* Mn₂FeO₃F in R-3m: r2SCAN+U cell volume per atom 11.8 Å3/atom
* Nb₉Cu in R-3m: r2SCAN meta-GGA cell volume per atom 17.5 Å3/atom